Computed values

tetragonal (P42/nmc) Hf0.5Zr0.5O2, clamped to the polar phase's (011) plane at +1% biaxial strain, in its own lowest orientation, one quasi-random Hf16Zr16O64 cell; r2SCAN+rVV10 (remark: this method missed its lab check; linear only in small fields; functionals disagree widely); mean static relative permittivity at constant strain 164.6; static relative permittivity perpendicular to the film plane, strain held fixed, 4-fold axis lying in the plane 66.3; smallest principal component of the clamped static dielectric tensor 17.4; intermediate principal value of the clamped static dielectric tensor 66.3; largest principal static dielectric constant at fixed strain 410.0